LC-ωPBE-D3(BJ)/SMD//B3LYP-D4 gives aqueous-phase Ge–N bond scission by F⁻ in the model cluster GeF3-NH2 for the oxidised surface of germanium nitride (associative pathway, 3 additional explicit waters, etchant concentration 1 mol/L) (remark: this method missed its lab check) a G_rel of the reactant complex (RC) at 25 °C, with the infinitely separated reactants set to zero of 31.2 kJ/mol, a free-energy difference at 25 °C (first intermediate, an adduct, minus separated reactants) of -8.6 kJ/mol, a ΔG(TS2, 2 H transfers) vs. separated reactants at 25 °C of 6.0 kJ/mol, a G_rel of intermediate 2 (adduct, 25 °C, reference: reactants at infinite separation) of -30.9 kJ/mol, a G_rel of the 3rd TS (2 H transfers, T = 25 °C, separated reactants as reference) of -25.9 kJ/mol and a Gibbs energy of the third reaction intermediate (adduct) minus the summed Gibbs energies of the individual reactants at 25 °C of -43.8 kJ/mol. DFT-r2SCAN predicts that an N dangling bond (backed by two Si and one Ga) with added H near the interface of Si3N4 on the polar faces of Al0.25Ga0.75N (1.1 Å into the amorphous Si3N4 from interface 1, the metal face, (0001), of Al0.25Ga0.75N against Si3N4) (remark: one site in one model; a lower structure may be missing; not checked against measurements) has an E_b (>0 bound) vs. interstitial H at 5.7 Å in a-Si3N4, E_F at mid-gap of Al0.25Ga0.75N of 1.52 eV. DFT-HSE06 predicts that the Ni_Y defect in cubic O3Y2 (Y site, CN = 6 (O), d_avg = 2.28 Å, M = 1 μB (q = -2), 0 μB (q = -3), metastable at q = -3) (remark: it has rearranged away from the named sites; a lower electronic state was found; one charge would lose its carrier to a band; the host also self-traps holes; such energies were too low in their lab check) has a vertical emission energy for recombination of a valence band hole with the defect in charge state -3 of 4.27 eV. rev-vdW-DF2 gives the surface reaction Rh(CH2CHCH2)3_ads → Rh(CH2CHCH2)2(CH2CHCH)_ads + H_ads on Rh(111) with 1.9 × 10¹⁴ cm⁻² of preadsorbed CH2CHCH2 (A = 1.57 nm²) (remark: the barrier may be far too high, as the path may not begin at the reactant's lowest pose) a C-H bond length in the transition state (breaking bond) of 1.54 Å, an imaginary frequency of the transition state (magnitude, rigid slab) of 791 cm⁻¹, a Bader charge on the adsorbate in the transition state (net) of -0.21 e and a ΔE_ZPE‡ for the forward reaction of -0.11 eV. DFT-PBEsol predicts that Cd-alloyed rock-salt MgO containing 8 Cd in place of Mg per 16 formula units (single quasirandom supercell with P1 symmetry at zero stress, pseudocubic axes a, b, c from shortest to longest) (remark: not checked against measurements; includes local shifts around the defects) has a site-averaged Mg polar displacement δ_a of 0.002 Å, an average polar displacement of Mg along b of 0.002 Å, a site-averaged Mg polar displacement δ_c of 0.004 Å and an ionic polarisation using formal charges of 0.1 μC/cm². PBEsol ΔSCF on r2SCAN geometries predicts that the F_C–Si_C complex in 4H-CSi (4H polytype, charge +1, on the C site with 4 Si at 1.89 Å, atom: F with 2 Si at 1.79 to 1.80 Å, part of the defect) (remark: such values missed their lab check, which had only other elements) has a F 1s BE shift referenced to the fluorine-on-carbon defect with charge +1 of 0.03 eV. DD-PBE0 gives F on O's site in amorphous In-Ga-Zn oxide (In:Ga:Zn = 3:1:2) (at an O site originally bonded to Ga at 1.80 Å, In at 2.07 Å, In at 2.24 Å) (remark: a learned potential made the glass; not checked against measurements; one site in one model) a Fermi level, counted upwards from the conduction band minimum, at which the ion takes two electrons and parts into a neutral O vacancy and a distant ion (charge +1) of 0.03 eV. ωB97M-V/SMD//B3LYP-D4 predicts that the reaction of H3PO4 with GaF2(H2O)–OGa(OH)2(H2O) (model compound for Ga2O3) that cleaves the Ga–O linkage in aqueous solution (3 additional explicit water molecules, 1 M etchant, pathway in which the metal first binds the incoming group) (remark: this method missed its lab check; the metal has fewer neighbors than in many solids, so may react far more easily than its film; the metal may hold too few waters; ωB97M-V's barriers on metals are below measured ones; forms with a further bridge, which can be much lower, were left out) has a ΔG‡(25 °C, largest rise from reactants or any earlier minimum) of 31.8 kJ/mol and a log10 of the per-bond transition state theory rate in s⁻¹ at 25 °C in 1 M etchant of 7.2. r2SCAN+rVV10 gives the band of the Mo-O stretch of OH bonded to Mo (mixed with the bend of OH bonded to Ga; Mo-O stretch of O bonded to Ga and Mo; one mode per cell) at the reacting site after the step O-MoO2Cl* + H2O → O-MoO2(OH)* + HCl (earlier: MoO2Cl2 binds at O-H and loses Cl as HCl) on a-InGaZnO4 with 6.9 surface OH sites per nm² (simulation cell of 1.2 nm²) (remark: such values missed their lab check in r2SCAN+rVV10; one small patch, and a learned potential made the glass; the product may have lower forms) a harmonic wavenumber of 814 cm⁻¹. RPBE predicts that substitutional Au solute on the Co site at the core of a basal-slip ⟨a⟩ edge dislocation in Co [#194] (1/3⟨11-20⟩(0001) slip system, line direction ξ = ⟨1-100⟩, 1 defect per 8.7 Å of line length) has an Au nearest-neighbour distance in bulk of 2.58 Å, a Löwdin atomic charge on Au (bulk) of 0.33 e and a Hirshfeld-projected atomic moment of gold at a bulk site, away from the dislocation of 0.10 μ_B. DFT-HSE06 gives the Rh_Cd defect in zinc-blende CdS [#216] a nearest-neighbour Rh–S distance, charge state +2 of 2.26 Å, an off-centre displacement of the Rh atom at charge +2 of 0.07 Å, a nearest-neighbour Rh–S distance, charge state +1 of 2.30 Å, an off-centre displacement of the Rh atom at charge +1 of 0.02 Å, a nearest-neighbour Rh–S distance, charge state 0 of 2.43 Å and an off-centre displacement of the Rh atom at charge 0 of 0.03 Å. r2SCAN on HSE06 geometries gives the K_Ga defect in wurtzite GaN (charge +1, spin 3/2, about Cs symmetry, nucleus: Ga with 4 N at 1.93 to 1.95 Å, 1.95 Å from the atom with the most spin, mean of 2 alike) (remark: a state with opposed spins is lower; the ground state is unsure) a nuclear quadrupole coupling constant (NQCC) of gallium-69 of 15.8 MHz and an atomic spin population (Voronoi partitioning) of -0.008 electrons. r2SCAN ΔSCF on r2SCAN+rVV10 geometries gives a Mo atom (bonded to 6 C) of intact adsorbed Mo(CO)6 on bare (101) surface of anatase TiO2 (areal coverage of 0.86 per square nanometer) (remark: its lab check passed, but had no case like this; its calibration, in a metal, may not carry over; less sure for a transition metal in a compound) a Mo 3d5/2 core-level binding energy (CLBE, from the surface's pre-adsorption vacuum level, aligned to one measured peak) of 234.61 eV. binary-encounter-Bethe (BEB) theory on G0W0 levels//ωB97X-D3(BJ) gives gaseous AlPhCl (name: chloro(phenyl)aluminium) (remark: not checked against measurements) an electron energy at the ionization cross section maximum of 66 eV. harmonic transition-state theory on rev-vdW-DF2 predicts that the reaction SiH3CH3* → SiH2CH3* + H* on Ni/Si-terminated NiSi(111) precovered with 1.3 iPr-amd per nm² (1.54 nm² cell, iPr-amd: N,N'-diisopropylacetamidinate) (remark: this method missed its lab check on clean surfaces' barriers; only an estimate, as no saddle converged) has a base-10 logarithm of the per-site reverse rate constant in s⁻¹ at 300 °C and unit coverages of 3.2 and a log₁₀ of the reaction probability per gas-surface collision at 300 °C, without blocking by the layer of -1.5. ωB97M-V//r2SCAN+rVV10 gives the reaction Co(CO)3(NO) → Co(CO)2(NO)* + CO (neutral ligand's displacement) on hydroxylated monoclinic HfO2(-111), with 2.3 terminal OH and 2.3 bridging OH per nm² (1.31 nm² cell) (remark: not checked against measurements; its electronic state is in doubt) an energy of the separated products relative to the separated reactants of -0.09 eV, an energy of the adsorbed products relative to the separated reactants, before desorption of -0.36 eV and a desorption energy of the volatile product of 0.27 eV. PBEsol at r2SCAN's lattice gives the Be_Al–O_As complex in B3 AlAs (charge 0, C3v symmetry, local vibrational mode: the 3rd highest of 7) (remark: may lie within the host's longitudinal optical band) a harmonic mode frequency ω (64-site supercell, Brillouin zone sampled at one point) of 408 cm⁻¹. LAK on r2SCAN geometries predicts that an In atom (bonded to 6 O; 3.91 Å from the defect) at an O vacancy holding one H (charge -1; as H on metal; the missing O was bonded to 1 In, 1 Ga and 1 Zn; nearest metals Ga at 1.5 Å, In at 1.8 Å, Zn at 2.1 Å, In at 3.6 Å and In at 3.6 Å) in amorphous In-Ga-Zn oxide (In:Ga:Zn = 2:1:1) (remark: such values missed their lab check, which had only other elements; a learned potential made the glass; it may ionize in a larger cell; metals trap two of the electrons, and in HSE06 such forms are almost never as stable as charge +1) has a ¹¹⁵In C_Q of -105 MHz. DFT-r2SCAN gives vacancy-mediated Y diffusion in W [#229] (on the W sublattice, in a pair with one W vacancy) (remark: this method missed its lab check on differences between solutes) a Q with thermal equilibrium vacancies of 5.07 eV and an activation energy of diffusion at a fixed vacancy concentration of 1.46 eV. HSE06-D3(BJ)//r2SCAN+rVV10 predicts that the reaction Mg* + 2 F* + 2 CH3SH(g) → Mg vacancy + Mg(SCH3)2(g) + 2 HF(g) at a top Mg atom (originally bonded to 5 F) on MgF2(110) (1.58 nm² cell) (remark: r2SCAN+rVV10 missed its lab check on which materials etch) has an overall reaction energy, normalized per atom removed of 7.16 eV. rev-vdW-DF2 predicts that the reaction Ni(tmeda)Cl2* → Ni(CH3N(CH3)CH2CHN(CH3)CH3)Cl2* + H* on Al/Ni-terminated NiAl(110) precovered with 3.0 CH3CH(CH2)CH3 per nm² (1.64 nm² cell, tmeda: tetramethylethylenediamine) (remark: the layer rearranges into a higher form than its reference, and a lower one may exist) has a C-H bond length in the transition state (breaking bond) of 2.04 Å, an imaginary frequency of the transition state (magnitude, rigid slab) of 339 cm⁻¹, a Bader charge on the adsorbate in the transition state (net) of -0.57 e and a ΔE_ZPE‡ for the forward reaction of -0.23 eV. r2SCAN+rVV10 gives the ligand transfer F* + TiCl4 → Cl* + TiFCl3, which hands Cl to a top Zr atom (originally bonded to 5 F and 3 O; already with 1 Cl in place of as many F) on F-terminated m-ZrO2(-111) (18.0 F nm⁻²) (cell area 1.33 nm²) (remark: not checked against measurements; the ligand ends on another atom; the starting surface has a lower form; the surface is metastable, as it has a lower form) an energy change from the most tightly bound state found to the separated products of 1.19 eV. DFT-r2SCAN gives a vacancy of O next to a vacancy of O in α-quartz SiO2 [P3221] (net spin 0 μB at charge 0 and 1 μB at charge -1, in a metastable form at charge 0) a configuration-coordinate difference ΔQ between the q = 0 and q = -1 equilibrium geometries of 3.71 amu^½ Å and a largest atomic displacement between the 0 and -1 charge states of 0.35 Å. DD-PBE0 on HSE06 geometries gives the Hf_Al–La_Al complex in alpha-Al2O3 (charge 0, spin 1/2, about C3 symmetry, nucleus: Hf with 6 O at 2.06 to 2.11 Å, part of the defect and with the most spin) (remark: hardly checked against measurements for such a metal; the orbital term is left out, and may be large; the isotropic part lacks core polarization) an isotropic component of the ¹⁷⁷Hf hyperfine tensor of -0.33 MHz and a dipolar ¹⁷⁷Hf hyperfine coupling constant T (A∥ = a_iso + 2T) of 8.65 MHz.